{"formula": "polar orthorhombic Pca2₁ ZrO2 with Y on an Zr site paired with a vacant O site at the 180° domain wall on (010)", "case": "same sign of tetragonal distortion in both domains, no polar-layer offset, defect of charge +1 at fractional coordinates (0, 0, 0) and (0.25, -0.25, -0.25) of the paraelectric parent, 3-coordinated oxygen site, wall area 54 Å² per defect", "xc": "HSE06 on r2SCAN+rVV10 geometries", "remark": "not checked against measurements; uncorrected for its images' field, which can attract the wall; the defect changes its form as the wall passes", "absolute domain-to-domain energy difference of the defect [eV]": 0.037}
{"formula": "a vacancy of O at the 180° domain wall on (100) in polar orthorhombic (Pca21) HfO2", "case": "with the tetragonal pattern reversed and the polar layers in register, charge +1, defect at (0.25, 0.75, 0.25) of the non-polar parent's cell, 3-fold O site, one defect per 51 Å² of wall", "xc": "LDA on r2SCAN+rVV10 geometries", "remark": "not checked against measurements; uncorrected for its images' field, which can attract the wall", "absolute domain-to-domain energy difference of the defect [eV]": 0.001}
{"formula": "O vacancy at the 180° domain boundary on the (100) plane in polar Pca2₁ Hf0.5Zr0.5O2", "case": "one defect of charge 0 per 51 Å² of wall, located at (0.25, 0.25, 0.25) of the non-polar parent cell, 4-coordinate oxygen site, cation species alternating plane by plane along c, tetragonal pattern conserved, polar layers in registry", "xc": "r2SCAN+rVV10", "remark": "not checked against measurements", "absolute domain-to-domain energy difference of the defect [eV]": 0.038}
{"formula": "polar orthorhombic Pca2₁ HfO2 with Y on an Hf site paired with a vacant O site at the 180° domain wall on (100)", "case": "same sign of tetragonal distortion in both domains, no polar-layer offset, defect of charge +1 at fractional coordinates (0, 0, 0) and (0.25, -0.25, -0.25) of the paraelectric parent, 3-coordinated oxygen site, wall area 51 Å² per defect", "xc": "LDA on r2SCAN+rVV10 geometries", "remark": "not checked against measurements; uncorrected for its images' field, which can attract the wall", "absolute domain-to-domain energy difference of the defect [eV]": 0.239}
{"formula": "O vacancy at the 180° domain boundary on the (100) plane in polar Pca2₁ ZrO2", "case": "with the tetragonal pattern reversed and the polar layers in register, charge +2, defect at (0.25, 0.25, 0.25) of the non-polar parent's cell, 4-fold O site, one defect per 51 Å² of wall", "xc": "LDA on r2SCAN+rVV10 geometries", "remark": "not checked against measurements; uncorrected for its images' field, which can attract the wall", "absolute domain-to-domain energy difference of the defect [eV]": 0.013}
{"formula": "polar orthorhombic Pca2₁ HfO2 with La on an Hf site paired with a vacant O site at the 180° domain wall on (100)", "case": "with the tetragonal pattern reversed and the polar layers in register, charge +1, defect at (0, 0, 0) and (0.25, -0.25, 0.25) of the non-polar parent's cell, 3-fold O site, one defect per 51 Å² of wall", "xc": "r2SCAN on r2SCAN+rVV10 geometries", "remark": "not checked against measurements; the defect's form is only metastable; uncorrected for its images' field, which can attract the wall", "absolute domain-to-domain energy difference of the defect [eV]": 0.013}
{"formula": "polar orthorhombic Pca2₁ HfO2 with Al on an Hf site paired with a vacant O site at the 180° domain wall on (100)", "case": "same sign of tetragonal distortion in both domains, no polar-layer offset, defect of charge +1 at fractional coordinates (0, 0, 0) and (0.25, -0.25, 0.25) of the paraelectric parent, 3-coordinated oxygen site, wall area 51 Å² per defect", "xc": "PBEsol on r2SCAN+rVV10 geometries", "remark": "not checked against measurements; uncorrected for its images' field, which can attract the wall", "absolute domain-to-domain energy difference of the defect [eV]": 0.636}
{"formula": "polar orthorhombic Pca2₁ HfO2 with Sr on an Hf site paired with a vacant O site at the 180° domain wall on (010)", "case": "same sign of tetragonal distortion in both domains, no polar-layer offset, defect of charge 0 at fractional coordinates (0, 0, 0) and (0.25, -0.25, -0.25) of the paraelectric parent, 3-coordinated oxygen site, wall area 53 Å² per defect", "xc": "HSE06 on r2SCAN+rVV10 geometries", "remark": "not checked against measurements; the defect's form is only metastable; the defect changes its form as the wall passes", "absolute domain-to-domain energy difference of the defect [eV]": 0.307}